Within transition-state theory on r²SCAN+rVV10, the reaction C5HF6O2* + H2O → Hhfac + OH* at a full inhibitor layer of hexafluoroacetylacetone (enol) (bound by Hhfac + NH2* → C5HO2F6* + NH3; 1.7 per nm²) on a-Si3N4 with 4.3 NH2/nm² and 4.3 NH/nm² (1.16 nm² cell, gas at 10 Pa) (remark: this method missed its lab check on layers' densities and losses; its edge-sharing tetrahedra may be unusually reactive; one patch of a glass that a learned potential made; the slab has a lower form) is found to have a log10 of the net rate per site in s⁻¹, ignoring competing reactions (150 °C) of -9.9, a log10 of the net rate per site in s⁻¹, ignoring competing reactions (250 °C) of -8.1, a log10 of the net rate per site in s⁻¹, ignoring competing reactions (350 °C) of -6.8 and a log10 of the net rate per site in s⁻¹, ignoring competing reactions (450 °C) of -5.8.

The reaction O-H* + BuCN → O-(BuCN·H)* (BuCN = pentanenitrile) on OH-terminated amorphous SiO2 (4.1 OH nm⁻²) (1.45 nm² cell, gas at 10 Pa) was studied in transition-state theory on r²SCAN+rVV10 (remark: this method missed its lab check on sticking probabilities; a lower path may exist; one patch of a glass that a learned potential made; the product can fall back, so it assumes a further step that takes 1 s; the slab has a lower form), where its log10 of the net rate per site in s⁻¹, ignoring competing reactions (150 °C) equals -10.1, its log10 of the net rate per site in s⁻¹, ignoring competing reactions (250 °C) equals -10.8, its log10 of the net rate per site in s⁻¹, ignoring competing reactions (350 °C) equals -11.4 and its log10 of the net rate per site in s⁻¹, ignoring competing reactions (450 °C) equals -11.8.

The reaction Ru(EtCp)2 → C14H17Ru* + H* (by C-H scission; Ru(EtCp)2 = bis(ethylcyclopentadienyl)ruthenium) at a full inhibitor layer of diethyl disulfide (bound by Et2S2 → 2 C2H5S*; 2.5 per nm²), less one molecule per cell, on bare (0001) face of ruthenium (1.57 nm² cell, gas at 10 Pa) was studied in transition-state theory on r²SCAN+rVV10 (remark: not checked against measurements; assumes that the H is carried off; with estimated vibrations), where its log10 of the net rate per site in s⁻¹, ignoring competing reactions (150 °C) equals 4.2, its log10 of the net rate per site in s⁻¹, ignoring competing reactions (250 °C) equals 4.1 and its log10 of the net rate per site in s⁻¹, ignoring competing reactions (350 °C) equals 4.1.